[DFT (r2SCAN)] Ba5Ge2As in I4/mcm: magnetization M = 0.00 μB/atom